Formula, Space group, Case, Functional, Remark, Overall ΔE per removed atom [eV]
GaF3(01-12) at its fivefold site, -, "reaction Ga* + 3 F* + 3 H(Me2amd)(g) → Ga vacancy + Ga(Me2amd)3(g) + 3 HF(g) (Me2amd = N,N'-dimethylacetamidinate) at a top Ga atom (originally bonded to 5 F), 2.01 nm² cell", HSE06-D3(BJ)//r²SCAN+rVV10, r2SCAN+rVV10 missed its lab check on which materials etch, 4.19
bulk crystalline LaCl₃, P63/m, etch reaction LaCl3(s) + 3 iPrOH(g) → La(OiPr)3(g) + 3 HCl(g), HSE06-D3(BJ)//r²SCAN+rVV10, only r2SCAN+rVV10 has a lab check's verdict, 5.47
bulk crystalline SnF₄, I4/mmm, etch reaction SnF4(s) + PEt3(g) → SnF4(PEt3)(g), r²SCAN+rVV10, -, 0.41
bulk crystalline InF₃, R-3c, etch reaction InF3(s) + 2 CH3CN(g) → InF3(CH3CN)2(g), rev-vdW-DF2//r²SCAN+rVV10, only r2SCAN+rVV10 has a lab check's verdict, 1.37
CuCl(110) surface, -, "reaction Cu* + Cl* + 2 N2H4(g) → Cu vacancy + CuCl(N2H4)2(g) at a top Cu atom (originally bonded to 3 Cl), 1.60 nm² cell", HSE06-D3(BJ)//r²SCAN+rVV10, "not checked against measurements; the whole slab distorted, so it may not be the real surface", 0.59
"ZrO₂(1̄11) (monoclinic, fluorinated surface, 18.0 F/nm²)", -, "reaction Zr* + 4 F* + 4 HCOOH(g) → Zr vacancy + Zr(HCOO)4(g) + 4 HF(g) at a top Zr atom (originally bonded to 6 F; already out on the surface, 6.4 Å from its lattice site), in a rebuilt form of the surface, 1.33 nm² cell", RPBE//r²SCAN+rVV10, "r2SCAN+rVV10 missed its lab check on which materials etch; the last uptake includes an O atom's return to its site; the surface has many rebuilt forms, and lower ones may exist; the surface is metastable, as it has a lower form", 2.75
bulk crystalline MgCl₂, R-3m, etch reaction MgCl2(s) + PF3(g) → MgCl2(PF3)(g), rev-vdW-DF2//r²SCAN+rVV10, only r2SCAN+rVV10 has a lab check's verdict, 2.19
bulk crystalline Cu₂O, Pn-3m, etch reaction 1/2 Cu2O(s) + HCl(g) + TMEDA(g) → CuCl(TMEDA)(g) + 0.5 H2O(g) (TMEDA = tetramethylethylenediamine), RPBE//r²SCAN+rVV10, only r2SCAN+rVV10 has a lab check's verdict, -0.62